Computed values

Q: What does RPBE on r²SCAN geometries give for Pt diffusion by exchange with a vacancy in MoC (No. 187) (Mo-site substitutional–vacancy pair, vacancy also on the Mo site) (remark: the same calculation in r2SCAN missed its lab check)?
A: The activation energy of diffusion at a fixed vacancy concentration is 2.52 eV.